DFT results

B2 TiCo (space group Pm-3m) by r2SCAN -> cohesive energy 5.11 eV atom⁻¹
Al2NiY (space group No. 63), at the r2SCAN geometry by RPA -> cohesive energy 4.42 eV atom⁻¹
monoclinic HfO2 by r2SCAN -> cohesive energy 7.82 eV atom⁻¹; vs experimental value: cohesive energy = 7.81 eV per atom (monoclinic, atomization enthalpy at 298 K, thermochemical cycle)
SnTiNi2 (space group No. 225) by r2SCAN -> cohesive energy 4.71 eV atom⁻¹
α-SnS (space group No. 62) by r²SCAN+rVV10 -> cohesive energy 3.79 eV atom⁻¹; vs experimental value: cohesive energy = 682 kJ/mol (heats of formation)
CeS (space group No. 225) by r2SCAN -> cohesive energy 5.82 eV atom⁻¹; vs experimental value: cohesive energy = 288.83 kcal/mol
WOF4 (space group P-1) by r²SCAN+rVV10 -> cohesive energy 5.25 eV atom⁻¹
rock-salt CaSe (space group No. 225) by r²SCAN+rVV10 -> cohesive energy 4.79 eV atom⁻¹; vs experimental value: cohesive energy = 185 kcal/mol
α-ThSi2-type LaSi2 by r2SCAN -> cohesive energy 5.13 eV atom⁻¹
argutite (GeO2) by r2SCAN -> cohesive energy 4.97 eV atom⁻¹; vs experimental value: cohesive energy = 340.9 kcal/mol (rutile)
alpha-Pt2Si by r2SCAN -> cohesive energy 6.09 eV atom⁻¹
Al2FeO4 (space group No. 227) by r2SCAN -> cohesive energy 6.04 eV atom⁻¹